Calculated properties

Compound; Symmetry; Case; Method; Surface energy σ [J m⁻²]; expt.
AlZnTa (110) surface; #63; -; DFT (r2SCAN); 2.31; -
Er2Be2GeO7; P-421m; (100) surface; DFT (r2SCAN); 1.29; -
SnBi2Se4 (11-20) surface; #160; -; r2SCAN+rVV10; 0.56; -
Ho5S7 (001) surface; #12; -; DFT (r2SCAN); 0.67; -
GaNi3Sc4 (01-18) surface; #166; non-spin-polarized; DFT (r2SCAN); 1.41; -
palladium (331) surface; -; -; DFT (r2SCAN); 1.76; Pd (fcc, Fm-3m): mean surface energy 2.1 J/m²
Ni4Nb2O9; P-3c1; (10-11) surface; r2SCAN+U; 1.24; -
NbCrCa2O6 (001) surface; #14; -; r2SCAN+U; 1.42; -